Calculated properties

amorphous Ta2O5 with 4.7 OH per nm², reaction EtOH → OEt* + H* (by O-H scission; EtOH = ethanol), 1.27 nm² cell | r2SCAN+rVV10 (remark: one patch of a glass that a learned potential made; the slab has a lower form) | Bader atomic charge of the Ta atom taking part in the reaction, at the transition state: 3.03 e | Bader atomic charge of the H atom taking part in the reaction, at the transition state: 0.64 e